Task: estimate the GGA-PBE result for Si3Ge3N8 in Pm.
Answer: mean nearest-neighbour (NN) distance of silicon for a coordination number of 4 1.760 Å and mean nearest-neighbour (NN) distance of germanium for a coordination number of 4 1.845 Å